DFT results

rev-vdW-DF2//r²SCAN+rVV10 gives the ligand transfer F* + Si(CH3)3(NMe2) → NMe2* + SiF(CH3)3, which hands NMe2 to a top Zn atom (originally bonded to 5 F) on ZnF₂ surface with (110) orientation (1.65 nm² surface cell) (remark: r2SCAN+rVV10 missed its lab check on barriers; a lower path may exist) an intrinsic activation energy (relative to the adsorbed reactant) of 1.42 eV, a transition state energy with respect to the separated reactants of 0.04 eV, an activation energy of the reverse reaction, measured from the adsorbed products of 0.36 eV and a largest cumulative energy rise from any state to a later one on the reaction and desorption pathway of 1.43 eV.
rev-vdW-DF2//r²SCAN+rVV10 gives the ligand transfer F* + TiCl4 → Cl* + TiFCl3, which hands Cl to a top Hf atom (originally bonded to 6 F; already with 2 Cl in place of as many F) on HfF4(100) (1.52 nm² cell) (remark: r2SCAN+rVV10 missed its lab check on barriers; a higher saddle may lie on the way; other bonds change too; the barrier may be largely the molecule's release from another site; the saddle may be that of another motion) an intrinsic activation energy (relative to the adsorbed reactant) of 0.60 eV, a transition state energy with respect to the separated reactants of 0.09 eV, an activation energy of the reverse reaction, measured from the adsorbed products of 0.26 eV and a largest cumulative energy rise from any state to a later one on the reaction and desorption pathway of 1.20 eV.
r²SCAN+rVV10 predicts that the reaction O-AlMeCl* + O3 → O-AlCl(CH2-OOOH)* (oxidant's insertion; following O-H* + AlMe2Cl → O-AlMeCl* + CH4; the grafted Al is bonded to one O and one OH of the surface) on α-cristobalite SiO2(101) with 4.9 single silanols per nm² (1.63 nm² cell) (remark: not checked against measurements; one determinant describes ozone poorly; the saddle may be that of another motion) has an activation barrier from the adsorbed state of 0.45 eV, an E_TS relative to separated reactants of 0.03 eV, a barrier for the reverse reaction of 2.19 eV and an effective energy barrier (largest climb from any state to any later state on the path) of 0.45 eV.
r²SCAN+rVV10 predicts that the etch step (*Ge)SiHF2 → *GeH + SiF2(g) (SiF2 leaving) on Ge(111), with one H on each top Ge atom (1.25 nm² cell) (remark: this method missed its lab check on barriers) has an activation energy E_a of 2.42 eV.